Computed values

crystal	symmetry	case	theory	result
Sn2HfS4Se2	#12	atomically thin sheet, 2 layers	optB86b-vdW	hole eff. mass (directional harmonic avg.) 0.226 m_e
InGa3P2As2	Cm	(010) surface, 8.0 Å film	r²SCAN	surface energy γ 0.73 J/m^2